First-principles data

Crystal  Space group  Method  Average volume per atom [Å³ per atom]
K4CuAgSbBi  Cm  PBEsol  32.9